Simulation summary

When the dissociation of gaseous CaH into Ca and H atoms is calculated with CCSD(T)//ωB97X-D3(BJ) (remark: not checked against measurements), the dissociation energy at 0 K is 1.64 eV.

We ran B2GP-PLYP-D3(BJ)//ωB97X-D3(BJ) on cleavage of the Re(OH)–O bond in gas-phase ReO(OH) (remark: not checked against measurements) and found that its dissociation energy at 0 K is 6.87 eV.

When the gas-phase dissociation InMe(PH3) → In(PH3) + CH3 is calculated with ωB97M-V//ωB97X-D3(BJ) (remark: not checked against measurements), the dissociation energy at 0 K is 2.33 eV.

We ran r2SCAN-D4//ωB97X-D3(BJ) on the gas-phase dissociation Ta(NtBu)(OH)3 → Ta(NtBu)(OH)2 + OH (remark: not checked against measurements) and found that its dissociation energy at 0 K is 5.37 eV.

We ran CCSD(T)//ωB97X-D3(BJ) on cleavage of the CH2Br–F bond in gas-phase CH2FBr (remark: not checked against measurements) and found that its dissociation energy at 0 K is 4.64 eV.

When the gas-phase dissociation Rh(allyl)(CO)3 → Rh(CO)3 + allyl is calculated with ωB97M-V//ωB97X-D3(BJ) (remark: not checked against measurements), the dissociation energy at 0 K is 2.30 eV.

We ran ωB97M-V//ωB97X-D3(BJ) on the gas-phase dissociation IrMeCl2 → IrCl2 + CH3 (remark: not checked against measurements) and found that its dissociation energy at 0 K is 2.24 eV.

We ran ωB97M-V//ωB97X-D3(BJ) on the gas-phase dissociation Hf(NMe2)2(OH) → Hf(NMe2)(OH) + NMe2 (remark: not checked against measurements) and found that its dissociation energy at 0 K is 3.63 eV.

We ran CCSD(T)//ωB97X-D3(BJ) on the gas-phase dissociation ZnEtCl → ZnCl + C2H5 (remark: not checked against measurements) and found that its dissociation energy at 0 K is 3.10 eV.

We ran r2SCAN-D4//ωB97X-D3(BJ) on the gas-phase dissociation Zn(OMe)2 → Zn(OMe) + OCH3 (remark: not checked against measurements) and found that its dissociation energy at 0 K is 3.29 eV.

We ran B2GP-PLYP-D3(BJ)//ωB97X-D3(BJ) on the gas-phase dissociation SnH2I → SnH2 + I (remark: not checked against measurements) and found that its dissociation energy at 0 K is 1.75 eV.

We ran PBE0-D3(BJ)//ωB97X-D3(BJ) on the gas-phase dissociation Rh(CO)(PMe3) → Rh(CO) + PMe3 (remark: not checked against measurements) and found that its dissociation energy at 0 K is 1.86 eV.

We ran B2GP-PLYP-D3(BJ)//ωB97X-D3(BJ) on cleavage of the SiHBrI–Br bond in gas-phase SiHBr2I (remark: not checked against measurements) and found that its dissociation energy at 0 K is 3.76 eV.

When the gas-phase dissociation AsHPh → AsH + Ph is calculated with r2SCAN-D4//ωB97X-D3(BJ) (remark: not checked against measurements), the dissociation energy at 0 K is 2.97 eV.

We ran PBE0-D3(BJ)//ωB97X-D3(BJ) on the gas-phase dissociation Ru(C2Me2)(CO)3 → Ru(CO)3 + MeC≡CMe (C2Me2: 2-butyne) (remark: not checked against measurements) and found that its dissociation energy at 0 K is 2.00 eV.

When the gas-phase dissociation In(vinyl)2 → In(vinyl) + C2H3 is calculated with ωB97M-V//ωB97X-D3(BJ) (remark: not checked against measurements), the dissociation energy at 0 K is 1.41 eV.